Simulation summary

IrTl3F6 in Immm was studied in DFT (r2SCAN), where its per-atom electron population of the occupied Tl(6s) states equals 1.8, its thallium 6s band centre (filled states only, valence band top at zero) equals -4.14 eV, its per-atom electron population of the occupied Tl(6p) states equals 0.4, its thallium 6p band centre (filled states only, valence band top at zero) equals -5.01 eV, its per-atom electron population of the occupied Ir(5d) states equals 7.0 and its iridium 5d band centre (filled states only, valence band top at zero) equals -1.75 eV. Within DFT (r2SCAN), CuZn3Ga in Cmcm is found to have a per-atom electron population of the occupied Cu(3d) states of 9.8, a copper 3d band centre (filled states only, Fermi level at zero) of -3.63 eV, a per-atom electron population of the occupied Zn(3d) states of 10, a zinc 3d band centre (filled states only, Fermi level at zero) of -7.99 eV, a per-atom electron population of the occupied Ga(4s) states of 1.6 and a gallium 4s band centre (filled states only, Fermi level at zero) of -6.88 eV.